Crystal	Symmetry	Functional	Remark	Formation energy [eV/atom]
Hf2ZrC2N	I4mm	DFT (LDA)	doubtful: it includes the strain energy of another functional's geometry	-1.54
silver mercury indium selenide (AgHg2InSe4)	I-42m	LAK	doubtful: it includes the strain energy of another functional's geometry	-0.32
MgMnSi	P4/nmm	r2SCAN+D3(BJ)	not the ground state	-0.27
CuAg2Sn intermetallic	I4/mmm	TM	-	0.00
tantalum tungsten silicide (Ta2WSi6)	C222	r2SCAN-L	-	-0.27
thallium selenide (Tl2Se3)	C2/c	DFT (r2SCAN)	-	-0.10
lutetium manganese silicide (LuMn2Si2)	I4/mmm	hybrid DFT (HSE06)	doubtful	-0.49
Pt6ZnGa intermetallic	Cmmm	r2SCAN+SOC	-	-0.30
Lu5Co4Cu intermetallic	P4/mmm	DFT (r2SCAN)	-	-0.24
Ti4Ag3Hg intermetallic	I4/mmm	DFT (PBEsol)	-	0.00
Zr2TaC2	C2/c	OFR2	-	-0.84
strontium gold fluoride (SrAuF5)	P-1	RPA@r2SCAN	doubtful: it includes the strain energy of another functional's geometry	-2.32
RePt8 intermetallic	I4/mmm	DFT (r2SCAN)	-	-0.05
SrPtSn	P4/nmm	BEEF-vdW	-	-0.72
lithium bismuth hydride (LiBiH6)	P312	DFT (PBEsol)	-	0.44
ZrNb2N	P4/nmm	TM	-	-0.90
scandium molybdenum silicide (ScMo2Si2)	P4/mbm	PET-MAD-S 1.6 (machine-learned potential)	-	-0.55
Hf2VS2Se3Te	Cm	DFT (r2SCAN)	doubtful: it includes the strain energy of another functional's geometry	-1.13
YV2Ga2 intermetallic	I4/mmm	SevenNet-0 (machine-learned potential)	-	-0.32
Sc2ZnAl3 intermetallic	R-3m	hybrid DFT (HSE06)	doubtful: it includes the strain energy of another functional's geometry	-0.50
ZrIBr2	Ama2	r2SCAN+D3(BJ)	-	-1.66
tin germanide (SnGe7)	I-42m	BEEF-vdW	-	0.02
Te4Sb3AsCl4	Cm	SCAN+rVV10	-	-0.44
Ga4In intermetallic	C2/m	BLYP	doubtful: it relaxed to a cell whose proportions differ from the given one's by over 8%	0.00
Ca2AlGeP	P21/m	DFT (LDA)	doubtful: it includes the strain energy of another functional's geometry	-0.84
In2AlGaP2Sb2	Pm	DFT (PBEsol)	-	-0.16
Sc4InN2S	P-6m2	DFT (LDA)	-	-1.83
Cu2MgSiSe2Te2	C2	r2SCAN+rVV10	-	-0.46
Zr3TiBi2P2	P3m1	DFT (PBEsol)	-	-1.01
TaW4Ru	P-3m1	rMS-RPBEl	-	0.00
ZrSnS3Se	C2/m	DFT (LDA)	doubtful: it includes the strain energy of another functional's geometry	-0.94
FeCo intermetallic	Amm2	DFT (r2SCAN)	doubtful: it relaxed to a cell whose proportions differ from the given one's by over 8%	0.04